formula & method & d$_{TS}$(ad–Ta), shortest, lowest-barrier hop [Å] & perpendicular height at the transition state for the most favourable hop, referenced to the clean surface's highest atom [Å] & Bader charge at the transition state for the most favourable hop [e] & absolute value of the Hirshfeld-projected spin moment on the adatom, easiest-hop TS [μB] \\
\hline
single Cu adatom on Ta(110) with both in-plane lattice constants reduced by 3% & r²SCAN+rVV10 & 2.52 & 2.02 & -0.38 & 0.00 \\